Simulation summary

Calculations on the decomposition of adsorbed Ir(acac)3 to adsorbed Ir(acac)2 and adsorbed acetylacetonate on the iridium (211) surface precovered with 4.4 aluminum atoms per square nanometer (1.82 nm² cell, acac: acetylacetonate) with r2SCAN+rVV10//rev-vdW-DF2 (remark: the same calculation in rev-vdW-DF2 missed its lab check on clean surfaces' barriers; DFT didn't follow the whole path; the clean surface's value is doubtful) yield a coverage-induced shift of the transition-state energy from its clean-surface value, both relative to the gas phase of 0.31 eV.

With rev-vdW-DF2, we obtain for the reaction H2* → 2 H* on Si-terminated PtSi(011) (axes b < a < c) precovered with 12.7 Pt per nm² (lateral cell area: 1.58 nm²) (remark: this method missed its lab check on clean surfaces' barriers; the layer has a lower arrangement that the search missed; the surface itself rearranges; counts from the reactant's rearranged layer; the layer is metastable; the clean surface was searched harder than the layer; it binds differently on the clean surface) a coverage-induced shift of the transition-state energy from its clean-surface value, both relative to the gas phase of -0.53 eV.

Calculations on the reaction Mo((CH3)3CN)2(N(CH3)2)2* → Mo((CH3)3CN)(N(CH3)2)2* + (CH3)3CN* on Mo(321) precovered with 5.4 Al per nm² (1.67 nm² cell) with r2SCAN+rVV10//rev-vdW-DF2 (remark: the same calculation in rev-vdW-DF2 missed its lab check on clean surfaces' barriers; the clean surface's value is doubtful) yield a coverage-induced shift of the transition-state energy from its clean-surface value, both relative to the gas phase of 2.07 eV.

Calculations on the reaction Ni(Me-amd)* → Ni* + Me-amd* on Si-terminated NiSi2(111) precovered with 15.6 Ni per nm² (1.15 nm² cell, Me-amd: N,N'-dimethylacetamidinate) with optB88-vdW//rev-vdW-DF2 (remark: the same calculation in rev-vdW-DF2 missed its lab check on clean surfaces' barriers; the saddle has no imaginary mode on a rigid slab; the clean surface was searched harder than the layer) yield a coverage-induced shift of the transition-state energy from its clean-surface value, both relative to the gas phase of 0.28 eV.

Calculations on the reaction Ni(CH₂CHCH₂)₂* → Ni(CH₂CHCH₂)(CH₂CCH₂)* + H* on Ni-terminated δ-Ni₂Si(100) (axes b < a < c) precovered with 8.6 SiCl per nm² (lateral cell area: 1.05 nm²) with r2SCAN+rVV10//rev-vdW-DF2 (remark: the same calculation in rev-vdW-DF2 missed its lab check on clean surfaces' barriers; the layer has a lower arrangement that the search missed; the surface itself rearranges; the layer rearranges into a higher form than its reference, and a lower one may exist; the barrier may be too low, as DFT didn't follow the whole path; the clean surface was searched harder than the layer; it binds differently on the clean surface) yield a coverage-induced shift of the transition-state energy from its clean-surface value, both relative to the gas phase of 6.95 eV.

Calculations on the reaction Si3H8* → SiH3SiHSiH3* + H* on Ru/Si-terminated CsCl-type RuSi(110) precovered with 2.1 tmm per nm² (0.97 nm² cell, tmm: trimethylenemethane) with r2SCAN+rVV10//rev-vdW-DF2 (remark: the same calculation in rev-vdW-DF2 missed its lab check on clean surfaces' barriers; the barrier may be far too high, as the path may not begin at the reactant's lowest pose; the clean surface was searched harder than the layer) yield a coverage-induced shift of the transition-state energy from its clean-surface value, both relative to the gas phase of 1.11 eV.

With rev-vdW-DF2, we obtain for the reaction Al(CH3)2Cl* → Al(CH3)Cl* + CH3* on Al-terminated Al3Ta(110) precovered with 7.2 Br per nm² (1.4 nm² cell) (remark: this method missed its lab check on clean surfaces' barriers; the barrier may be far too high, as the path may not begin at the reactant's lowest pose; the surface itself rearranges; counts from the reactant's rearranged layer; the top may be too high, as its layer is in a higher form than the reactant's; may include a further rebuilding of the surface; it binds differently on the clean surface; the clean surface's value is doubtful) a coverage-induced shift of the transition-state energy from its clean-surface value, both relative to the gas phase of 1.86 eV.

With RPBE//rev-vdW-DF2, we obtain for the reaction SiH(CH3)3* → SiH(CH3)2* + CH3* on Ru(0001) precovered with 5.9 Cl per nm² (1.02 nm² cell) (remark: the barrier may be too high, as the path starts above the reactants' lowest state; only an estimate, as no saddle converged; the clean surface's value is doubtful) a coverage-induced shift of the transition-state energy from its clean-surface value, both relative to the gas phase of -0.21 eV.

Calculations on the reaction Co(tmeda)Cl2* → Co(CH3N(CH3)CH2CHN(CH3)CH3)Cl2* + H* on Si-terminated CoSi2(111) precovered with 6.1 I per nm² (1.49 nm² cell, tmeda: tetramethylethylenediamine) with optB88-vdW//rev-vdW-DF2 (remark: the same calculation in rev-vdW-DF2 missed its lab check on clean surfaces' barriers; the barrier may be too high, as the path starts above the reactants' lowest state; the layer rearranges into a higher form than its reference, and a lower one may exist; the search may have missed a lower arrangement of the layer; the clean surface was searched harder than the layer; it binds differently on the clean surface; the clean surface's value is doubtful) yield a coverage-induced shift of the transition-state energy from its clean-surface value, both relative to the gas phase of 3.50 eV.

With RPBE//rev-vdW-DF2, we obtain for the reaction Rh(C2H4)2(acac)* → Rh(C2H4)(acac)* + C2H4* on Rh(111) precovered with 15.9 Zn per nm² (1.57 nm² cell, acac: acetylacetonate) (remark: it binds differently on the clean surface; the clean surface's value is doubtful) a coverage-induced shift of the transition-state energy from its clean-surface value, both relative to the gas phase of 0.76 eV.

With optB88-vdW//rev-vdW-DF2, we obtain for the reaction Co(iPr-dad)2* → Co(CH3CH(CH3)NCHCNCH(CH3)CH3)(iPr-dad)* + H* on Co/Si-terminated CoSi(100) precovered with 3.8 I per nm² (1.56 nm² cell, iPr-dad: 1,4-diisopropyl-1,4-diazabutadiene) (remark: the same calculation in rev-vdW-DF2 missed its lab check on clean surfaces' barriers; the search may have missed a lower arrangement of the layer; it binds differently on the clean surface) a coverage-induced shift of the transition-state energy from its clean-surface value, both relative to the gas phase of -0.31 eV.

Calculations on the reaction Ni(iPr-dad)2* → Ni(iPr-dad)* + iPr-dad* on Al/Ni-terminated NiAl(110) precovered with 21.9 Ni per nm² (1.64 nm² cell, iPr-dad: 1,4-diisopropyl-1,4-diazabutadiene) with optB88-vdW//rev-vdW-DF2 (remark: the same calculation in rev-vdW-DF2 missed its lab check on clean surfaces' barriers; the barrier may be far too high, as the path may not begin at the reactant's lowest pose; the program warned about an electronic state; DFT didn't follow the whole path; it binds differently on the clean surface; the clean surface's value is doubtful) yield a coverage-induced shift of the transition-state energy from its clean-surface value, both relative to the gas phase of -1.43 eV.